When CN overlayer on Cu(111) (in-plane cell area 0.9 nm²) is calculated with r²SCAN+rVV10//rev-vdW-DF2 (remark: the surface itself rearranges; at best metastable in rev-vdW-DF2), the adsorbate formation energy, averaged over all adsorbates at 6.7/nm², with respect to CH4(g), NH3(g) and H2(g) is 3.02 eV. We ran optB88-vdW//rev-vdW-DF2 on C2H5 adsorbed on Al/Sc-terminated Al3Sc(111) (in-plane cell area 1.16 nm²) (remark: not checked against measurements) and found that its average formation energy per adsorbate at a coverage of 7.7 nm⁻², relative to gas-phase CH4 and H2 is 1.39 eV, its average formation energy per adsorbate at a coverage of 8.6 nm⁻², relative to gas-phase CH4 and H2 is 1.57 eV and its average formation energy per adsorbate at a coverage of 10.3 nm⁻², relative to gas-phase CH4 and H2 is 1.87 eV. When carbon adatom layer on the aluminum-terminated Al3Ti(110) surface (in-plane cell area 1.4 nm²) is calculated with rev-vdW-DF2 (remark: not checked against measurements; the surface itself rearranges), the average formation energy per adsorbate at a coverage of 10.7 nm⁻², relative to gas-phase CH4 and H2 is 1.71 eV, the average formation energy per adsorbate at a coverage of 12.1 nm⁻², relative to gas-phase CH4 and H2 is 1.71 eV and the average formation energy per adsorbate at a coverage of 12.9 nm⁻², relative to gas-phase CH4 and H2 is 1.73 eV. When a layer of F adatoms on Si-terminated RhSi (011) (MnP-type, axes b < a < c) (in-plane cell area 1.58 nm²) is calculated with r²SCAN+rVV10//rev-vdW-DF2 (remark: not checked against measurements), the average formation energy per adsorbate with respect to F2 gas, 0.6 adsorbates/nm² is -4.55 eV, the average formation energy per adsorbate with respect to F2 gas, 2.5 adsorbates/nm² is -4.52 eV and the average formation energy per adsorbate with respect to F2 gas, 5.1 adsorbates/nm² is -4.43 eV.